scalar-relativistic ωB97M-V gives an isolated neutral B–Hf atom pair (state: lowest found, energy reference: free atoms) (remark: not checked against measurements) an interatomic potential at 0.15 Å of 10614.8 eV, an interatomic potential at 0.2 Å of 5845.0 eV, an interatomic potential at 0.25 Å of 3541.4 eV, an interatomic potential at 0.3 Å of 2304.3 eV, an interatomic potential at 0.35 Å of 1563.2 eV and an interatomic potential at 0.4 Å of 1086.7 eV.

r2SCAN on r2SCAN+rVV10 geometries gives intact adsorbed AlEt3 on bare TiN(100) (coverage 0.86 per nm²) a work function after adsorption of 2.94 eV.

r²SCAN gives Zr on Hf's site next to a vacancy of O in monoclinic HfO2 (P21/c) (on the O site with 4 Hf neighbours at a mean 2.20 Å, net spin 0 μB at charge 0 and 1 μB at charge -1) (remark: such barriers missed their lab check, and real ones can be far lower) a classical electron capture barrier at charge 0 from the configuration coordinate diagram of 0.06 eV.

PBEsol + Landauer transport gives Zn at the Σ5 (210)[001] symmetric tilt grain boundary in fcc Rh (substitutional (Rh replaced), solute loading 3.1 atoms per nm²) (remark: the same calculation in r2SCAN missed its lab check on pure metals' clean boundaries; may not be converged) an added area-specific resistance vs. the undoped boundary of 0.198 fΩ m², a specific resistance of 0.516 fΩ m², a mean electron reflectivity of 54.7 % and an area-normalised Landauer conductance, G/A of 1.061 ×10¹⁵ S/m².

r2SCAN ΔSCF predicts that an O atom (of a hydroxyl; neighbours Ga at 1.86 Å (which has 4 O), Ga at 1.90 Å (5 O); H at 0.983 Å; 0.98 Å from the defect) at interstitial H (charge +1; as a hydroxyl; nearest metals Ga at 2.4 Å, Ga at 2.6 Å, Ga at 2.6 Å, Ga at 2.8 Å and Ga at 3.4 Å) in amorphous oxide of Ga and Zn in the atomic ratio 5:1 (remark: a learned potential made the glass; includes a lasting rearrangement of the glass; without the cell's charged background, about 0.2 eV higher per unit of positive charge) has a ΔBE(O 1s) relative to the O mean in the defect-free film of 1.34 eV.

HISS + transition-state theory with r2SCAN prefactors predicts that H_i defect in amorphous In-Ga oxide, cation ratio In:Ga = 1:5 (averaged over samples) (remark: a learned potential made the glass; the activation energy is too high, to judge by measurements) has a base-10 logarithm of the defect diffusivity in cm²/s at 100 °C, Fermi energy at the conduction band edge, with trapping at charge -1 of -22.3, a base-10 logarithm of the defect diffusivity in cm²/s at 200 °C, Fermi energy at the conduction band edge, with trapping at charge -1 of -17.8, a base-10 logarithm of the defect diffusivity in cm²/s at 300 °C, Fermi energy at the conduction band edge, with trapping at charge -1 of -14.8 and a base-10 logarithm of the defect diffusivity in cm²/s at 400 °C, Fermi energy at the conduction band edge, with trapping at charge -1 of -12.8.

DD-r2SCAN predicts that selenium incorporated on the nitrogen sublattice (Se_N) in beta-silicon nitride (charge-state-specific ground-state geometry) (remark: a doubtful state; its two charges lie on unlike sites or axes; not checked against measurements) has a (+/−) transition level above the valence band of 4.47 eV, a shift per unit pressure of the (+1/-1) defect level measured from the valence band edge, E_T − E_V of 5 meV/GPa and a pressure coefficient of the depth of the (+1/-1) charge transition level below the conduction band edge of 9 meV/GPa.

HSE06 on r2SCAN geometries gives a Ga atom (bonded to 4 O; 2.80 Å from the defect) at an O vacancy holding two H (charge +2; as one H on metal and a hydroxyl; the missing O was bonded to 2 Ga and 1 Zn; nearest metals Ga at 1.8 Å, Ga at 1.9 Å, Zn at 2.1 Å, Ga at 2.5 Å and Ga at 3.7 Å) in amorphous In-Ga-Zn oxide (In:Ga:Zn = 2:1:1) (remark: such values missed their lab check; a learned potential made the glass) a gallium-71 quadrupolar coupling C_Q of 22.0 MHz.

RPBE predicts that Ru substituting for Ir at the Σ3 (111)[1-10] symmetric tilt grain boundary in IrAl with the CsCl structure (A = 0.62 nm² per solute) (remark: not checked against measurements; the fracture surfaces are metastable) has an effect of solute on work of separation, per solute atom, Rice-Wang (positive = cohesion-enhancing, negative = embrittling), ground-state solute site on either fracture surface of 0.13 eV.

ωB97M-V//ωB97X-D3(BJ) predicts that the gas-phase dissociative electron attachment e⁻ + GeMe3(OCH2CF3) → GeMe2(OCH2CF3) + CH3⁻ (remark: not checked against measurements) has a thermochemical threshold at 0 K of 3.38 eV.

CCSD(T)//ωB97X-D3(BJ) predicts that gaseous AsCl2(NHMe) (name: dichloro(methylamino)arsine) (remark: not checked against measurements; the ion is at best metastable) has an ionization energy (adiabatic) of 9.05 eV.

transition-state theory with Eckart tunneling on ωB97M-V//ωB97X-D3(BJ) predicts that the gas-phase reaction MoF6 + Si(NH2)4 → Mo(NH2)F5 + SiF(NH2)3 (second reactant: a molecular model of an amino group; surface modeled: silicon nitride) (remark: not checked against measurements) has a log10 k at 100 °C (high-pressure limit, k in cm³ molecule⁻¹ s⁻¹) of -17.9, a log10 k at 200 °C (high-pressure limit, k in cm³ molecule⁻¹ s⁻¹) of -17.4, a log10 k at 300 °C (high-pressure limit, k in cm³ molecule⁻¹ s⁻¹) of -17.1 and a log10 k at 400 °C (high-pressure limit, k in cm³ molecule⁻¹ s⁻¹) of -16.8.

r²SCAN predicts that ruthenium diffusion by exchange with a vacancy in tetragonal TiTaN2 (I4_1/amd) (atomically ordered alloy, impurity substituting for nitrogen and paired with a vacant nitrogen site) (remark: not checked against measurements; activation energies built on it missed their lab check) has a barrier to long-range 3D migration of 2.12 eV and an energy of the highest solute–vacancy exchange transition state above the lowest-energy solute–vacancy pair of 2.11 eV.

rev-vdW-DF2 gives the decomposition of SiCl4* to SiCl3* + Cl* over silicon-terminated tetragonal MoSi2(112) with preadsorbed oxygen (12.1 atoms/nm²) (in-plane cell area 1.24 nm²) (remark: this method missed its lab check on clean surfaces' barriers; the layer has a lower arrangement that the search missed; the surface itself rearranges; may include a further rebuilding of the surface) a transition-state energy referenced to the vapor-phase reactant of 0.85 eV and a coverage-induced shift of the transition-state energy from its clean-surface value, both relative to the gas phase of 0.44 eV.

ωB97X-D3(BJ) predicts that gaseous GeCl4(PMe3) (name: tetrachloro(trimethylphosphine)germanium) has a shortest center-to-ligand Ge-Cl distance of 2.183 Å, a max. central atom-ligand distance d(Ge-Cl) of 2.193 Å, a Ge-P internuclear distance of 2.419 Å, a smallest Cl–Ge–Cl bond angle of 94 deg, a θ_max(Cl–Ge–Cl) of 120 deg and a smallest angle subtended at germanium by its chlorine and phosphorus neighbours of 86 deg.

r2SCAN+rVV10 gives a surface O atom (bonded to H and Si; donating an H bond to O; 2.5 Å below the adsorbate-free surface's top heavy atom) beside reacted CF3COOH (split into C2F3O2 (on Si) and H (on O)) on dried amorphous SiO2, with strained, exposed Si and 1.4 free OH per nm² (coverage 0.69 per nm²) (remark: one small patch, and a learned potential made the glass; the surface is metastable, as it has a lower form; other products may be lower) a bonded O–H distance of 0.97 Å, a bonded O–Si distance of 1.61 Å and a donated H-bond length (H···O) of 1.71 Å.